{"compound": "Ge at the fcc Rh Σ9 (221)[1-10] symmetric tilt GB", "system": "substituting for Rh 3.6 Å from the boundary plane, one solute atom per 0.87 nm²", "method": "r2SCAN", "remark": "this method missed its lab check", "segregation energy from a substitutional site in bulk Rh (negative if bound) [eV]": -0.04}